Simulation summary

* clean Ru(0001), surface Ru atom (bonded to 9 Ru, and to C and W of the adsorbate; level with the adsorbate-free surface's top heavy atom; one of 2 alike) beside the adsorbed product of the step W(CO)6 → W(CO)5* + CO*, at a coverage of 0.99/nm²: r2SCAN+rVV10 (remark: the product may have lower forms) smallest bonded Ru–Ru distance 2.54 Å, length of the longest ruthenium–ruthenium bond 2.82 Å, bond length between surface Ru and adsorbate C 2.58 Å, bond length between surface Ru and adsorbate W 2.65 Å